First-principles data

| compound | space group | functional | E_form [eV atom⁻¹] |
|---|---|---|---|
| tetragonal Hf2ZrSnSe8 | #121 | SevenNet-0+D3(BJ) (machine-learned potential) | -1.0 |